Computed values

At the DFT-PBEsol level, a Sc$_{2}$Au$_{4}$ZnGa(10$\bar{1}$0) slab in R$\bar{3}$m (4.0 Å thick layer) shows a surface energy of 1.28 J/m2.

At the SevenNet-l3i5 (machine-learned potential) level, a ZrCr$_{2}$Al$_{4}$(101) slab in I4/mmm (11.8 Å thick layer) shows a surface energy of 1.66 J/m2.

At the DFT-PBEsol level, a FeCo$_{2}$Pt$_{5}$Ni$_{2}$(110) slab in P4/mmm (3.8 Å thick layer) shows a surface energy of 2.48 J/m2.

According to TM, a BaRu$_{2}$BP(100) slab in I4mm (4.0 Å thick layer) (remark: doubtful: it includes the strain energy of another functional's geometry) has a surface energy of 1.89 J/m2.

According to DFT-PBEsol, the (010) surface of MgCd4Se2Te3 in Cm (6.7 Å film) has a surface energy of 0.33 J/m2.

According to DFT-PBEsol, a Fe$_{4}$Pd$_{3}$Ni(010) slab in C2/m (6.8 Å thick layer) has a surface energy of 2.26 J/m2.

At the optB88-vdW level, the (10-10) surface of Zr6CuTe2 in P-62m (6.6 Å film) (remark: doubtful: it includes the strain energy of another functional's geometry) shows a surface energy of 1.31 J/m2.

At the EAM (force field) level, the (001) surface of NiAu2 in C2/m (6.7 Å film) shows a surface energy of 1.06 J/m2.

According to r2SCAN+D3(BJ)-ATM, a (001) slab of K$_{2}$UO$_{4}$ (potassium monouranate) in I4/mmm (6.6 Å thick layer) has a surface energy of 0.32 J/m2.

At the DFT (LDA) level, a MgHfSb(001) slab in P4/nmm (7.3 Å thick layer) (remark: doubtful: it includes the strain energy of another functional's geometry) shows a surface energy of 0.70 J/m2.

At the SevenNet-l3i5 (machine-learned potential) level, a Li$_{2}$PbGeSe$_{4}$(100) slab in I$\bar{4}$2m (3.4 Å thick layer) shows a surface energy of 0.31 J/m2.

At the PET-OMat-S (machine-learned potential) level, the (11-20) surface of CsLuTe2 in P63/mmc (6.6 Å film) shows a surface energy of 0.34 J/m2.

According to r2SCAN+rVV10, an YbNi$_{4}$As$_{2}$(001) slab in P4$_{2}$/mnm (9.2 Å thick layer) (remark: doubtful: it includes the strain energy of another functional's geometry) has a surface energy of 1.94 J/m2.

At the SCAN+rVV10 level, a Sc$_{4}$TiAs$_{5}$(110) slab in I4/m (11.9 Å thick layer) (remark: doubtful: it includes the strain energy of another functional's geometry) shows a surface energy of 1.30 J/m2.

At the DFT-r2SCAN level, a BaAu$_{2}$(110) slab in I4$_{1}$/amd (6.3 Å thick layer) shows a surface energy of 0.52 J/m2.

At the PET-OMAD-S (machine-learned potential) level, an Au$_{5}$Zn$_{2}$(001) slab in C2/c (11.0 Å thick layer) shows a surface energy of 1.05 J/m2.